We ran PET-OMat-S (machine-learned potential) on NiCuCo2P2 [P-4m2] and found that its ΔH_mix relative to CoNiP (P4/nmm) and CoCuP (P4/nmm) is 3.070 meV per atom.